Compound; Case; Method; Remark; Result
H-terminated Si(100)-(2×1) (one H per dimer atom); etch step (*Si)2(*SiH)Si(OH) + H2O(g) + NH3(g) → (*Si)(*SiH)Si(OH)2 + *SiH + NH3(g) (H2O breaking the Si-Si back bond, with NH3 as the proton's relay), periodic slab with a lateral area of 1.18 nm²; RPBE//r2SCAN+rVV10; "r2SCAN+rVV10 missed its lab check on barriers; a higher saddle may lie on the way; the saddle covers only a later part of the step"; "E_act (adsorbed reactants → TS) 1.70 eV; ETS (relative to separated reactants) 1.42 eV"
amorphous SiO2 with 4.1 OH per nm²; etch step (*O)3Si(OH) + HF(g) + H2O(g) → (*O)2SiF(OH) + *OH + H2O(g) (HF breaking the Si-O back bond, with H2O as the proton's relay), at a site where one Si atom starts bonded to O at 1.59, O at 1.61, O at 1.64, O at 1.65 Å, 1.45 nm² cell; RPBE//r2SCAN+rVV10; "r2SCAN+rVV10 missed its lab check on barriers; one patch of a glass that a learned potential made; one site of one small amorphous model; the surface is metastable, as it has a lower form"; "E(TS) − E(adsorbed state) 1.44 eV; ETS relative to the separated reactants 0.59 eV; energy barrier of the back reaction from the adsorbed products 1.97 eV"
6-fold site of α-AlF3(01-12); ligand transfer F* + Si(CH3)4 → CH3* + SiF(CH3)3, which hands CH3 to a top Al atom (originally bonded to 6 F), lateral cell area of 1.92 nm²; r2SCAN+rVV10; "this method missed its lab check on barriers; a lower path may exist"; "E(TS) − E(adsorbed state) 2.41 eV; ETS relative to the separated reactants 1.47 eV; energy barrier of the back reaction from the adsorbed products 1.31 eV"
Si0.5Ge0.5(100)-2×1 with one H saturating the dangling bond of each dimer atom; "etch step (*Si)2SiF2 + HF(g) → (*Si)SiF3 + *SiH (HF breaking the Si-Si back bond; once the site has reacted with 1 HF), attack on the 2.35 Å bond of Si, initial distances to F, F, Si and Si of 1.60, 1.61, 2.34 and 2.35 Å respectively, 1.22 nm² slab cell"; HSE06-D3(BJ)//r2SCAN+rVV10; "r2SCAN+rVV10 missed its lab check on barriers; a lower path may exist; one random arrangement of the alloy"; "E_act (adsorbed reactants → TS) 1.73 eV; ETS (relative to separated reactants) 1.47 eV; back-reaction barrier 2.54 eV"
clean (0001)-oriented β-Si3N4 surface; etch step CH2F2(g) → CH2F (on 1 N) + F (on 1 Si) (CH2F2 breaking its C-F bond), periodic slab with a lateral area of 1.50 nm²; HSE06-D3(BJ)//r2SCAN+rVV10; "not checked against measurements; the surface is metastable, as it has a lower form"; "E_act (adsorbed reactants → TS) 0.34 eV; ETS (relative to separated reactants) -0.67 eV; back-reaction barrier 2.67 eV"
amorphous Al2O3 with 7.2 F per nm²; reaction F* + aniline → NHPh* + HF, 1.11 nm² cell; optB88-vdW//r2SCAN+rVV10; "r2SCAN+rVV10 missed its lab check on barriers; includes a rearrangement of the surface; one patch of a glass that a learned potential made; the slab has a lower form"; surface reaction barrier starting from the adsorbed state 2.29 eV